## monoclinic Ca₂ScSbO₆ (space group P2₁/c)
hybrid DFT (HSE06) results
calculated bandgap: 5.8 eV

## monoclinic Na₂Sc₂NpSe₆ (sodium scandium neptunium selenide) (space group C2/m)
r2SCAN+rVV10 results
maximum spin moment within an atomic sphere: 3.04 Bohr magnetons

## tetragonal Ti₃Zn₂ intermetallic (space group I4/mmm)
DFT (r2SCAN) results
mean atoms-in-molecules (AIM) basin volume for Ti: 13.3 Å^3
mean atoms-in-molecules (AIM) basin volume for Zn: 19.0 Å^3

## monoclinic BaAgScTe₃ (barium silver scandium telluride) (space group P2₁/m)
r2SCAN+rVV10 results
bulk modulus B0: 39 GPa

## cubic NbVMn₂ intermetallic (space group Fm-3m)
DFT (r2SCAN) results
wavelength at the reflectance minimum: 460 nm
reflectance at the dip minimum: 50 %

## triclinic C₇H₇N₃O₆ (space group P-1)
r2SCAN+rVV10 results
formation enthalpy: -0.5 eV atom⁻¹

## rhombohedral LaYSb₂ (lanthanum yttrium antimonide) (space group R-3m)
r2SCAN+rVV10 results
lanthanum 5d density of states at the Fermi energy per eV per lanthanum atom: 0.11
lanthanum 4f density of states at the Fermi energy per eV per lanthanum atom: 0.027
yttrium 4d density of states at the Fermi energy per eV per yttrium atom: 0.094
antimony 5s density of states at the Fermi energy per eV per antimony atom: 0.00
antimony 5p density of states at the Fermi energy per eV per antimony atom: 0.081

## Ni2PtZn2 (space group C2/m)
DFT (r2SCAN) results
formation enthalpy: -0.3 eV atom⁻¹